Computed values

According to MACE-MPA-0 (machine-learned potential), Ni9Ga3C [P4/mmm] has a formation energy of -0.23 eV per atom.